Calculated properties

Within PET-OMat-S+D3(BJ) (machine-learned potential), tetragonal ordered ZnSn0.5Ge0.5N2 (I-4) is found to have a volume per atom of 12.5 Å^3/atom.

Within DFT-r2SCAN, cubic Cd3CaF8 (Pm-3m) is found to have a G_Hill of 37.02 GPa, a Hill-averaged Young's modulus of 99.67 GPa, a maximum zone-centre phonon frequency ω_max of the modelled cell of 405.5 cm^-1, a mixing energy relative to CaF2 and CdF2 in the Fm-3m structure of 1.697 meV atom⁻¹, a Poisson's ratio (Voigt–Reuss–Hill average) of 0.346 and an isotropic aggregate V_P of 5.332 km/s.

tetragonal ordered In0.5Al0.5P0.5Sb0.5 (P-4m2) was studied in PET-OMAD-S (machine-learned potential), where its c44 equals 34.51 GPa, its Poisson's ratio (Voigt–Reuss–Hill average) equals 0.297, its H_V (empirical estimate) equals 4.076 GPa, its isotropic aggregate V_P equals 4.537 km/s, its polycrystalline shear wave velocity equals 2.438 km/s and its θ_D from elastic constants equals 270.4 K.

rhombohedral Rb3TeO3F3 (R3) was studied in DFT-PBEsol (remark: without LO-TO splitting), where its maximum zone-center phonon frequency (no LO-TO splitting) equals 752 cm^-1.

tetragonal PtMn2Ge (P4/mmm) was studied in DFT-r2SCAN, where its volume per atom equals 14.9 Å^3/atom.

tetragonal GaRhSr (P4/nmm) was studied in MS-B86bl, where its volume per atom equals 24.6 Å^3/atom.

monoclinic ZnWO4 (zinc tungstate) (P2/c) was studied in DD-r²SCANH, where its theoretical E_gap equals 5.03 eV.

trigonal ordered Ga2.5Al0.5NSb2 (P3m1) was studied in DFT-PBEsol, where its E_f equals 0.17 eV per atom.

tetragonal AlMg2NaS4 (I-42m) was studied in DFT-HSE06, where its theoretical direct band gap equals 4.537 eV.

Within DFT-r2SCAN, triclinic ordered Zr0.25Ti0.75S2 (P1) is found to have a hole conductivity effective mass (directional harmonic mean) of 0.399 m₀, a maximum zone-centre phonon frequency ω_max of the modelled cell of 407.2 cm^-1 and a mixing energy relative to TiS2 and ZrS2 in the P21/c structure of 14.19 meV atom⁻¹.

1T-vanadium diselenide (under biaxial strain of +0.8% in the (0001) plane) was studied in SCAN, where its magnetic moment per atom equals 0.35 μB/atom.

tetragonal AlCoGe (P4/nmm) was studied in DFT-HSE06, where its E_f equals -0.27 eV per atom.